When H in a dilute Rh–Ir alloy (220 ppm Ir) at 165 °C is calculated with VASP (PBEsol), the migration barrier is 0.554 eV, the trap's binding energy is -0.00733 eV, the log10 of the apparent D in m²/s is -12.67 and the log10 of the permeability in mol/(m s Pa^½) is -13.99.

We ran our DFT code (LDA) on H in Ir with 10000 ppm of Ru impurities (+0.4 GPa, 480 °C) (remark: positive pressure is hydrostatic tension) and found that its migration barrier is 0.507 eV, its trap's binding energy is 0.0724 eV, its log10 of the apparent D in m²/s is -10.04 and its log10 of the apparent Sieverts' constant in mol/(m³ Pa^½) is -4.73.

We ran our DFT code (LDA) on H in a dilute Cu–Ti alloy (100 ppm Ti) at 150 °C and found that its migration barrier is 0.406 eV and its trap's binding energy is 0.118 eV.

When H in Mo with 50 ppm of Ti impurities (−1.5 GPa, 141 °C) is calculated with our DFT code (LDA) (remark: positive pressure is hydrostatic tension), the migration barrier is 0.118 eV, the trap's binding energy is 0.217 eV, the log10 of the apparent D in m²/s is -8.643 and the log10 of the permeability in mol/(m s Pa^½) is -13.71.

We ran DFT-PBE on H in Cu with 2 ppm Ca at 150 °C and found that its migration barrier is 0.355 eV and its trap's binding energy is 0.180 eV.